DFT results

DFT-r2SCAN gives $\mathrm{V_{In}}^{0}$ (site 2 of 2) in YIn$_{3}$Te$_{4}$ in No. 166 (supercell of 32 atoms) a mean density of states in a window of roughly ±0.4 eV centred on E$_{F}$ of 0.197 states/eV per atom.
DFT-r2SCAN gives CoNi$_{3}$B$_{4}$ in No. 8 a mean density of states in a window of roughly ±0.4 eV centred on E$_{F}$ of 0.365 states/eV per atom and a formation energy referenced to the Cmcm phases of NiB and CoB of -1.583 meV atom⁻¹.
HSEsol predicts that a neutral Au vacancy (4-fold site) in YAu2GaAl in P4/nmm (30-atom cell) has a mean density of states in a window of roughly ±0.4 eV centred on E$_{F}$ of 0.400 states/eV per atom.
HSE12+SOC predicts that a (010)-oriented Sr2HfBiO6 surface in P2_1/c, no. 14 (film 11.9 angstroms in thickness) (remark: doubtful: this k-mesh is coarse for a metal) has an E$_{vac}$ − E$_{CBM}$ of 3.27 eV.